We ran HSE06-D3(BJ)//r2SCAN+rVV10 on the reaction Al(PEt3)* + PEt3(g) → Al(PEt3)2* at the added Al atom (originally bonded to 5 F) on α-AlF3(01-12) with one extra AlF3 formula unit (periodic surface cell, 1.92 nm² in area) (remark: not checked against measurements; a state may be metastable) and found that its ΔE_rxn for the ligand-uptake step is -1.70 eV.